First-principles data

free-standing (-111) slab of monoclinic (P21/c) HfO2 with 6 cation layers, with 2 H2O taken up on each face, doped with 2 La for Hf and 1 O vacancy per 44 Å² cell, dopants in the middle layers | r2SCAN on r2SCAN+rVV10 geometries (remark: not checked against measurements) | La dopant formation energy with hexagonal La2O3 as source and monoclinic HfO2 as sink 1.093 eV per La
freestanding (001)-oriented antipolar Pbca Hf0.5Zr0.5O2 thin film with a thickness of 6 cation layers, indexed on a 10.0 × 5.2 × 5.1 Å cell, Hf and Zr in alternate planes, bare, doped with 2 La for Hf and 1 O vacancy per 53 Å² cell, dopants in the middle layers | one-shot HSE06 on r2SCAN+rVV10 orbitals and geometries (remark: not checked against measurements; the doped film is only metastable) | La dopant formation energy with hexagonal La2O3 as source and monoclinic HfO2 as sink 0.350 eV per La
free-standing (111) slab of polar orthorhombic (Pca21) ZrO2 with 6 cation layers, polar axis c, 1×2 cell, with 2 × (OH⁻ added on the positive face and H⁺ added on the negative face), doped with 2 La for Zr and 1 O vacancy per 92 Å² cell, dopants in the middle layers | one-shot HSE06 on r2SCAN+rVV10 orbitals and geometries (remark: not checked against measurements) | La dopant formation energy with hexagonal La2O3 as source and monoclinic ZrO2 as sink 0.523 eV per La